Computed values

Sc8Ag in I4/mmm; r²SCAN; interband ε2 at 0.5 eV 54; interband ε2 at 0.75 eV 43; interband ε2 at 1 eV 30; interband ε2 at 1.25 eV 22; interband ε2 at 1.5 eV 19; interband ε2 at 2 eV 13
ZrHfO₄ in I4₁md; r²SCAN; shear elastic modulus 103 GPa; Young's modulus (Y) 268 GPa; negative ratio of transverse to axial strain 0.30; D_calc 7.27 g cm⁻³; bulk modulus under hydrostatic loading 216 GPa; A^U 1.8
Cs₅AsP₄Se₁₂ in P4₂/m; HSE06; calculated energy band gap 2.39 eV
CaNbO3 in P-1; r2SCAN shifted to the HSE06 gap; principal refractive index at 589 nm (axis inclined 34° to c) 2.13; RI at 589 nm (vibration direction 54° from a) 2.38; 589 nm refractive index along an indicatrix axis inclined at 26° to b 3.41
AgGe2BO6 in C2/c; r²SCAN; electron effective mass me* at 13° from c 0.34 m₀; me* perpendicular to that axis 0.45 m₀
WAmRa₂O₆ in Fm3̄m; r2SCAN+U; Fermi-level density of states 0.19 per eV per atom
Y2AgP2O in C2/m; r2SCAN+SOC; energy separation of the spin-split valence bands 0.00 meV; spin-splitting coefficient αVB 0.00 eV Å; magnitude of the conduction-band spin splitting 0.00 meV; k-linear conduction-band spin-splitting coefficient 0.00 eV Å
Bi2InO4F in C2/m; r²SCAN; electron band mass 0.52 m₀
PuMgNaCl₆ in P3̄1c; r2SCAN+rVV10; distance to the convex hull 38 meV atom⁻¹; energy of cohesion 3.91 eV per atom; D_calc 3.61 g cm⁻³; formation energy E_f calculated with spin–orbit coupling (SOC) -2.288 eV per atom
Ga₄Sc₄Y₅ in I4/m; r²SCAN; C11 68.6 GPa; C12 45.4 GPa; C13 54.8 GPa; C33 99.2 GPa; C44 55.7 GPa; C66 33.5 GPa
YFe4P2 in P42/mnm; r²SCAN; Drude plasma frequency 2.62 eV; vF,rms 2.64 ×10⁵ m/s; ρ0 × λ 22.4 ×10⁻¹⁶ Ω m²; minimum plasma frequency 2.15 eV; maximum Drude plasma frequency 3.37 eV; ρλ along the most favorable axis 15.9 ×10⁻¹⁶ Ω m²
CdSrF₄ in I4₁/a; r2SCAN+SOC; energy separation of the spin-split valence bands 0.00 meV; spin-splitting coefficient αVB 0.00 eV Å; magnitude of the conduction-band spin splitting 0.00 meV; k-linear conduction-band spin-splitting coefficient 0.00 eV Å